{"compound": "Sc₂O₃(110) deposited on BaO(100)", "method": "r2SCAN+rVV10", "work of separation W_sep [J m-2]": 1.15, "closest atomic contact across the interface [Å]": 2.02, "dipole-induced potential shift at the interface [eV]": 1.60}
{"compound": "CoSi₂(110) deposited on Ca₃Ti₂O₇(100)", "method": "r2SCAN+rVV10", "closest atomic contact across the interface [Å]": 1.70, "dipole-induced potential shift at the interface [eV]": 3.19}
{"compound": "carbon occupying the arsenic site at the boundary between the In₀.₂₅Ga₀.₇₅As layer and the underlying GaAs(001)", "system": "1.56 x 10^14 cm^-2", "method": "DFT (r2SCAN)", "energy of segregation to the interface from within GaAs [eV]": -0.10, "energy of segregation to the interface from within In₀.₂₅Ga₀.₇₅As [eV]": 0.02, "partition energy in In₀.₂₅Ga₀.₇₅As relative to GaAs [eV]": -0.12}
{"compound": "Ga₀.₆Hf₀.₄O₁.₇ on top of 4H-SiC", "method": "dielectric-dependent PBE0", "remark": "a learned potential made the glass", "theoretical insulator bandgap Eg [eV]": 5.329}
{"compound": "Nb₃Te on a Ge(110) substrate", "method": "DFT (r2SCAN)", "energy per unit interface area [J m-2]": 0.53}
{"compound": "AlInAs₂(100) [zincblende (110)] with a TaAs₂(201̄) overlayer", "method": "r2SCAN+rVV10 with HSE06 band edges", "remark": "this method failed a lab check: a barrier's change between two metals on one substrate", "n-type barrier height [eV]": 0.38, "p-type barrier height [eV]": 1.02}
{"compound": "YB₄(110) deposited on tetragonal YSi₂(001)", "method": "r2SCAN+rVV10", "work of separation W_sep [J m-2]": 2.56, "closest atomic contact across the interface [Å]": 2.09, "contact potential difference Φ(film) − Φ(substrate) [eV]": -1.52}
{"compound": "Y₀.₆Al₀.₄O₁.₅ on top of GaN", "method": "DFT (r2SCAN)", "remark": "a learned potential made the glass", "ρ (insulator) [g/cm3]": 4.285, "insulator ε∞": 3.353}
{"compound": "TiSi on a Si(111) substrate, with Ge segregation", "method": "r2SCAN with HSE06 band edges", "remark": "this method failed its lab check", "n-type barrier height [eV]": 0.45, "p-type barrier height [eV]": 0.67}
{"compound": "film of W(110) on δ-MoN-type MoN(101̄1)", "method": "r2SCAN+rVV10", "work of separation W_sep [J m-2]": 5.09, "interfacial work of adhesion (bounded above by 2γ of the metal) [J m-2]": 5.09, "contact angle (CA) [deg]": 72, "separation between the metal and substrate slabs [Å]": 1.99}
{"compound": "Ru2Si on AlGaAs2(110)", "method": "DFT (r2SCAN)", "energy per unit interface area [J m-2]": 0.53}
{"compound": "V on ZnO(0001)", "method": "DFT (r2SCAN)", "energy per unit interface area [J m-2]": -2.47}